Simulation summary

Crystal & Symmetry & Theory & Modulus of elasticity in shear [GPa] & E [GPa] \\
\hline
monoclinic Sc$_2$WC$_3$ & #12 & r²SCAN & 165 & 393 \\
tetragonal NbMo$_2$Al & #131 & r²SCAN & 111 & 285 \\
orthorhombic Sc$_3$ReC$_4$ & #71 & r²SCAN & 136 & 333 \\
Be4O3(SeO4) & P1 & r²SCAN & 54 & 132 \\